Computed values

wurtzite AlN [P63mc], Zr_Al-N_i pair, charge +1, spin 1/2, about C1 symmetry, nucleus: Al with 4 N at 1.86 to 1.91 Å, 2.42 Å from the atom with the most spin / DD-PBE0 on HSE06 geometries / e²qQ/h of ²⁷Al 11.8 MHz / spin-up minus spin-down electron count in the atom's Voronoi cell 0.021 electrons
alpha-Al2O3, Re_Al defect, charge +2, spin 1, about C1 symmetry, nucleus: Al with 6 O at 1.84 to 1.96 Å, 3.33 Å from the atom with the most spin, the lower in axial coupling's size of 2 such / HSE06 hybrid DFT / e²qQ/h of ²⁷Al -1.62 MHz / nuclear quadrupole coupling asymmetry η 0.71 / spin-up minus spin-down electron count in the atom's Voronoi cell 0.005 electrons / atomic s spin population ρ_s (PAW sphere) 0.002 electrons / atomic p spin population ρ_p (PAW sphere) 0.002 electrons / d contribution to the site's PAW-sphere spin magnetisation 0.001 electrons